Computed values

Formula, Case, Theory, Result
gaseous CF3CH2OH, "name: 2,2,2-trifluoroethanol", ωB97X-D3(BJ), r(C–O) 1.403 Å; r(O–H) 0.963 Å; shortest C–H bond length 1.091 Å; longest C-H bond 1.096 Å; internuclear separation R(C–C) 1.521 Å; r(C–F) 1.344 Å
gaseous dmamp, name: 1-dimethylamino-2-methyl-2-propoxyl radical, ωB97X-D3(BJ), r(C–O) 1.350 Å
gaseous acnac⁻, "singlet, anion of: the neutral radical of the 4-methylamino-3-penten-2-onato ligand", ωB97X-D3(BJ), r(C–O) 1.255 Å